Computed values

- trigonal LiHfSe2 (P-3m1): r2SCAN+rVV10 bulk modulus B 61 GPa
- NaBiO3 (Pnma): r²SCAN energy of the next band above the CBM at the same k-point, relative to the CBM 1.86 eV, minimum VB1–VB2 splitting over states near the VBM 0.00 eV, hole effective mass in the lightest direction 3.93 mₑ, hole effective mass in the heaviest direction 8.81 mₑ, magnitude of the exchange splitting of the valence band edge 0.00 eV, splitting between the top two valence bands at the VBM 0.04 eV
- tetragonal PdInSn2 (P4/mmm): r2SCAN+rVV10 shear modulus μ 8 GPa, modulus of elasticity in tension 23 GPa
- In3O4 (Fd-3m), (100) surface: r²SCAN surface energy γ 0.52 J m-2
- monoclinic Ag2MgSiS4 (Pc): r2SCAN+rVV10 shear modulus μ 16 GPa, modulus of elasticity in tension 44 GPa
- cubic RhSbTe (P213), temperature: 600, bands: hse06, doping: 19: Boltzmann transport at a constant relaxation time (r2SCAN's bands fitted to HSE06's, with spin-orbit coupling) CRTA Seebeck coefficient α at 600 K for 10¹⁹ cm⁻³ electron doping -486 μV/K, conductivity mass of electrons (n = 10¹⁹ cm⁻³, T = 600 K) 1.07 mₑ, Fermi surface complexity factor at an electron concentration of 10¹⁹ cm⁻³ and 600 K 3.0, power factor S²σ at optimal electron doping at 600 K for a relaxation time of 10 fs 40.1 μW/(cm K²), n-type PF_max (best axis, 600 K, τ = 10 fs) 40.1 μW/(cm K²), n-type power factor anisotropy at 600 K (best-axis peak over worst-axis value at the same doping) 1.0
- rhombohedral KPrTe2 (R-3m): r²SCAN electron-phonon coupling strength calculated with r2SCAN at a hole concentration of 0.1 per atom 0.19, logarithmic average phonon frequency ω_log at 0.1 holes per atom in r2SCAN 7.1 meV, Tc (anisotropic, r2SCAN, 0.1 holes/atom) 0.0 K, r2SCAN superconducting transition temperature at a doping of 0.1 holes per atom 0.0 K
- hexagonal Y5Pb3 (0001) (P63/mcm): r²SCAN surface energy γ 1.01 J m-2
- trigonal Sr2Bi2Te5 (P-3m1): r2SCAN+rVV10 volume 36.0 Å3/atom
- Mg3FeSi2O8 (Pmc21): r2SCAN+U volume 10.5 Å3/atom
- orthorhombic NaAlP2S6 (101) (Fdd2): r²SCAN (remark: perhaps lowered by a distortion) surface energy γ 0.33 J m-2
- monoclinic Na2Ti6O13 (C2/m): HSE calculated smallest direct band-gap energy Eg,dir 4.67 eV; vs experiment: band gap 3.5 eV (powder)